DFT (PBEsol) predicts that a neutral B interstitial in HfPtCuIn (F-43m) (32-atom cell, from the pure elements) has an energy of formation of 2.0 eV. vdW-DF2 predicts that Ge_Sb (5-fold site) in Ti2CuSb3 (P-4m2, tetragonal) (sublattice concentration 1/12) has a near-Fermi-level density of states (DOS, window half-width ≈ 0.4 eV) of 0.726 states/eV per atom. MGGAC gives the (1 0 0) NaRbSe surface (P4/nmm, tetragonal) (thickness t = 4.8 Å) an electron affinity of 0.6 eV. DFT (PBEsol) gives a neutral Pt vacancy in ZrPtGa (P63/mmc) (36-atom cell) a near-Fermi-level density of states (DOS, window half-width ≈ 0.4 eV) of 0.564 states/eV per atom. rSCAN predicts that CrTaP (P-62m, hexagonal) has a total magnetic moment per atom of 0.0 μB/atom. HSE06 hybrid DFT predicts that the (1 1 0) Sn2SrCs2S4 surface (C2/m, monoclinic) (thickness t = 7.9 Å) has a calculated band gap of 2.1 eV. DFT (PBEsol) gives the (0 1 0) Ni2Ta2GeSi surface (Pmc21, orthorhombic) (thickness t = 21.2 Å) a near-Fermi-level density of states (DOS, window half-width ≈ 0.2 eV) of 0.703 states/eV per atom. mBJ predicts that SnMg3SSe3 (Cm, monoclinic) has a calculated band gap of 1.5 eV. DFT-LDA predicts that a thin film exposing the (100) face of NiCo2W (~9 Å thick ({110} of the parent tetragonal lattice)) has a vacuum work function of 4.7 eV. PET-OMat-S (machine-learned potential) predicts that the (0 0 1) Ga4Fe4Y3 surface (I-43m, cubic) (thickness t = 3.6 Å) has a specific surface energy of 1.4 J m⁻². PBEsol+DMFT gives the (0001) Ni2Se3 surface (R-3c, rhombohedral) (thickness t = 7.8 Å) a maximum dynamically screened moment of a d shell in the paramagnetic state of 0.153 μB, an instantaneous d-shell moment (maximum over sites) of 1.076 μB and a quasiparticle mass enhancement 1/Z of 1.251. optPBE-vdW predicts that a neutral N interstitial in Mg3Y3RhAgCu (P3) (27-atom cell) has a near-Fermi-level density of states (DOS, window half-width ≈ 0.4 eV) of 0.692 states/eV per atom. HSEsol gives a (001) film of ZrNb2Mo2 (about 9 Å thick (on the ordered crystal's own axes), with Cr for the outermost Mo) a calculated band gap of 0.0 eV. r2SCAN meta-GGA gives the (11-20) Ge3SeTe2 surface (P3m1, trigonal) (thickness t = 4.1 Å) an electron affinity of 4.0 eV. MS-PBEl predicts that the (100) surface of La5Ir2Zn5 (C2/m) (17.2 Å film) has a near-Fermi-level density of states (DOS, window half-width ≈ 0.2 eV) of 0.857 states/eV per atom. SCAN+rVV10 predicts that Hf2Zn2Ga (Cmmm) has a near-Fermi-level density of states (DOS, window half-width ≈ 0.2 eV) of 0.422 states/eV per atom. HSE06 hybrid DFT gives the (1 1 0) Ir2HfSc surface (P4/mmm, tetragonal) (thickness t = 8.8 Å) (remark: doubtful) a near-Fermi-level density of states (DOS, window half-width ≈ 0.2 eV) of 0.476 states/eV per atom. DFT (PBEsol) predicts that the (0001) NiPd3 surface (P63/mmc, hexagonal) (thickness t = 6.6 Å) has a total magnetic moment per atom of 0.5 μB/atom. r2SCAN meta-GGA gives neutral V_Sr in OsSr2H6 (Fm-3m, cubic) (72-atom simulation cell, with respect to the elemental phases) an energy of formation of 6.1 eV. PET-OMat-S (machine-learned potential) gives Co2SrSb2 (I4/mmm, tetragonal) a polycrystalline shear modulus in the Voigt-Reuss-Hill approximation of 33.49 GPa, a Young's modulus (Voigt–Reuss–Hill average) of 85.58 GPa, an elastic stiffness constant C11 of 127.7 GPa, an elastic stiffness constant C12 of 39.01 GPa, an elastic stiffness constant C13 of 43.84 GPa and an elastic stiffness constant C33 of 80.76 GPa. r2SCAN meta-GGA gives Sn3In5Au2Cu2 (Fmm2, orthorhombic) an avg. distance from Cu to its 8 NNs of 2.766 angstrom. PET-OMat-S (machine-learned potential) gives Sr2MgAu (P4/mmm) a formation energy from the elements of -0.4 eV per atom. DFT (PBEsol) gives Se substituting for P in Ba4P2S (I41/amd) (1 in 8) a calculated largest gap near E_F of 0.890 eV and a calculated ε(lowest unoccupied) − ε(highest occupied) of 0.000 eV. HSE06 hybrid DFT gives neutral V_Zn (next to 1 As and 3 Br) in Zn3AsBr2I (Pm, monoclinic) (28-atom simulation cell, with respect to the elemental phases) (remark: doubtful: it includes the strain energy of another functional's geometry) an energy of formation of 2.7 eV. r2SCAN+SOC predicts that the (1 1 0) AuRhLa3 surface (Cmcm, orthorhombic) (thickness t = 11.7 Å) has a vacuum work function of 2.8 eV. HSE06 hybrid DFT gives a thin film exposing the (001) face of GeO2 (germanium dioxide) (thickness ~10 Å, S replacing the outermost O atoms) an electron affinity of 4.8 eV. HSE12 gives the (1 0 0) Ga5Co2Sr surface (Immm, orthorhombic) (thickness t = 5.9 Å) a vacuum work function of 3.8 eV. r2SCAN meta-GGA gives neutral V_Zr in ZrScSi (P4/nmm, tetragonal) (supercell of 24 atoms) a near-Fermi-level density of states (DOS, window half-width ≈ 0.4 eV) of 0.800 states/eV per atom. r2SCAN+rVV10 predicts that the (10-10) Cu2YLiP2 surface (P-3m1, trigonal) (thickness t = 3.4 Å) has a near-Fermi-level density of states (DOS, window half-width ≈ 0.2 eV) of 0.275 states/eV per atom. GAM gives Sr substituting for Ba in Ba2CdReO6 (Fm-3m) (1 in 8) a near-Fermi-level density of states (DOS, window half-width ≈ 0.4 eV) of 0.390 states/eV per atom, a spin polarization ratio near the Fermi energy of 75.79 %, a total spin moment per cell of 3.999 μB and a highest spin moment of any atom of 0.749 μB. HSE06 hybrid DFT gives InNb4C2Se (P-6m2, hexagonal) a near-Fermi-level density of states (DOS, window half-width ≈ 0.4 eV) of 0.335 states/eV per atom. mBEEF gives Co3MnB2 (Fmm2, orthorhombic) a total magnetic moment per atom of 1.1 μB/atom.